Computed values

cubic Ti2IrSi (Fm-3m) by r²SCAN => net moment 0.5 μB per atom
monoclinic K2V3O5 (Cm) by r²SCAN+U => net moment 0.0 μB per atom